- rutile TiO2 (P42/mnm), vanadium (V, which isn't a vacancy) on Ti's site, charge -1, spin 1, about D2h symmetry, nucleus: V with 6 O at 2.00 to 2.01 Å, part of the defect and with the most spin: PBEsol on HSE06 geometries (remark: transition-metal guests' couplings missed their lab check; the orbital term is left out, and may be large) isotropic hyperfine constant a$_{iso}$ of vanadium-51 -87.9 MHz, A$_{dip}$(⁵¹V) (A$_∥$ = A$_{iso}$ + 2A_dip) 25.3 MHz
- 4H-SiC (P6$_3$mc), defect pair of Sc at the Si position and vanadium at the Si position, 4H polytype, charge -1, spin 1/2, on the quasi-cubic site of Si and the quasi-cubic site of Si, about C1 symmetry, nucleus: V with 4 C at 1.88 to 2.00 Å, part of the defect and with the most spin: HSE (remark: transition-metal guests' couplings missed their lab check; the orbital term is left out, and may be large) isotropic hyperfine constant a$_{iso}$ of vanadium-51 -66.0 MHz, A$_{dip}$(⁵¹V) (A$_∥$ = A$_{iso}$ + 2A_dip) -91.8 MHz
- zincblende SiGe, vanadium at the Si position, an ordered alloy, charge -1, spin 1, about Td symmetry, nucleus: V with 4 Ge at 2.47 Å, part of the defect and with the most spin: HSE (remark: transition-metal guests' couplings missed their lab check; the orbital term is left out, and may be large) isotropic hyperfine constant a$_{iso}$ of vanadium-51 -40.3 MHz, A$_{dip}$(⁵¹V) (A$_∥$ = A$_{iso}$ + 2A_dip) 0.00 MHz